Computed values

Formula; Symmetry; System; Theory; Remark; Mean density of states in a window of roughly ±0.4 eV centred on EF [states/eV per atom]
AlB5N3P3; Amm2; at 1.5 GPa; r2SCAN+rVV10; doubtful; 0.129
WTiS2Se2; P3m1; -; PBE+D3(BJ); -; 0.302
Cd6S3Se2Te; P4/mmm; at 2 GPa; DFT (PBE); doubtful; 0.150
ordered Hf0.25Zr0.5Ti0.25Si; Pm; -; LAK; doubtful: the average over energy may be far from the value at the Fermi level itself, and can even change the other way; 0.300